Within PBE, Ta5NbN6 (Cm) (-3% uniaxial strain along [010]) is found to have a unit cell dimension a of 10.54 Å, a lattice parameter b of 5.671 Å, a unit-cell parameter c of 5.270 Å, a mass per unit volume of 13.18 g/cc, an average nearest-neighbor distance of 2.090 Å and a smallest first-neighbour distance of nitrogen of 2.057 Å.